We ran r²SCAN+rVV10 on HfCp2Me2 adsorbed on bare Ru(0001) (coverage 0.99 per nm², intact) (remark: partly dissociated, with a bond stretched by over 18%) and found that its min. d(Hf–Ru), adsorbate Hf to surface Ru is 2.60 angstrom, its min. d(H–Ru), adsorbate H to surface Ru is 1.85 angstrom, its largest change in Hf-C bond length on adsorption is 1.382 angstrom, its largest change in C-H bond length on adsorption is 0.092 angstrom and its largest Δd(C-C) on adsorption is 0.047 angstrom.